First-principles data

crystal & space group & system & method & IP [eV] \\
\hline
Rb3HCl2 & - & (11-20) film, about 9 Å thick ({110} on the underlying cubic axes), with Tl for the outermost Rb & GAM & 4.00 \\
GaRbP (0 1 0) surface & C2/m & 5.9 Å thick film & DFT-HSE06 & 2.77 \\
TaCsSBr4 (1 0 0) surface & C2 & 16.9 Å thick film & SCAN+rVV10 & 6.87 \\
NaCsPo (1 0 0) surface & P4/nmm & 13.4 Å thick film & DFT (LDA) & 3.66 \\
Mg3Hg2Se5 & I-4m2 & (100) surface, 4.3 Å film & r2SCAN+rVV10 & 5.68 \\
MgC2 & P42/mnm & (100) surface, 11.8 Å film & DFT (LDA) & 6.26 \\
Ga5PAs4 (1 0 0) surface & Imm2 & 6.0 Å thick film & PBEsol+D3(BJ) & 5.10 \\
Zn2YbAs2 (11-20) surface & P-3m1 & 6.2 Å thick film & HISS & 4.54 \\